r²SCAN+D3(BJ) predicts that C20H16Br2 in P-1 (+1.5% biaxial strain in the (001) plane) (remark: doubtful) has an electron effective mass m* of 1.65 m₀.
rVV10 predicts that C6H14P4O4Te2 in P-1 has an electron effective mass m* of 0.90 m₀.
TM predicts that NiO in R-3m (+1.5% uniaxial strain along [1-100], other dimensions held) (remark: doubtful) has an electron effective mass m* of 1.00 m₀.
r2SCAN gives NaLi2AgI4 in Aem2 an electron effective mass m* of 0.35 m₀.
SCAN gives a sheet of C3NH5Cl an electron effective mass m* of 6.49 m₀.
r2SCAN gives C3H5NS2 in P-1 an electron effective mass m* of 3.41 m₀.
r2SCAN predicts that hexagonal perovskite BaNiO3 (-1% biaxial strain in the (11-20) plane) (remark: doubtful) has an electron effective mass m* of 1.48 m₀.
TASK predicts that AgAlS2 in P3m1 (remark: doubtful) has an electron effective mass m* of 0.27 m₀.